Computed values

| Compound | Symmetry | Method | Net moment [μB/atom] |
|---|---|---|---|
| FeIr2Cu | R-3m | r²SCAN | 0.00 |